{"formula": "cubic quadruple perovskite Mn7O12Pb", "xc": "r2SCAN meta-GGA", "magnetic moment per atom [μ_B/atom]": 1.3}
{"formula": "orthorhombic Ge2HfO6Zr", "sg": "Amm2, #38", "xc": "DFT-LDA", "computed min. direct gap [eV]": 2.983}
{"formula": "cubic TiZn", "sg": "Pm-3m, #221", "case": "at p = 9 GPa", "xc": "DFT (PBE)", "remark": "without LO-TO splitting", "maximum zone-center phonon frequency (no LO-TO splitting) [cm^-1]": 252}
{"formula": "trigonal Cr5FeSe3Te3", "sg": "P3m1, #156", "case": "(0001) biaxial strain, ε = -1%", "xc": "DFT (PBEsol)", "a-axis length [angstrom]": 3.799, "length of lattice vector c [angstrom]": 17.49, "D_calc [g/cm3]": 7.105, "⟨dNN⟩ [angstrom]": 2.598, "distance from selenium to the closest atom in its first coordination shell [angstrom]": 2.479, "longest Se bond length in the first coordination shell [angstrom]": 2.617}
{"formula": "tetragonal AsIn2P", "sg": "P-4m2, #115", "xc": "PBE+D3(BJ)", "relative energy vs. the P3m1 polymorph [meV atom⁻¹]": -2.40}
{"formula": "rhombohedral CN3Ta4", "sg": "R-3m, #166", "case": "at p = 2.5 GPa", "xc": "DFT (PBEsol)", "volume [Å³/atom]": 11}
{"formula": "TiSn2S5Se", "sg": "P3m1", "xc": "DFT (PBE)", "hole effective mass mh* harmonically averaged over directions [m_0]": 0.577}
{"formula": "hexagonal AuPt", "sg": "P-6m2, #187", "case": "(0001) biaxial strain, ε = +0.75%", "xc": "DFT (PBEsol)", "volume [Å³/atom]": 16}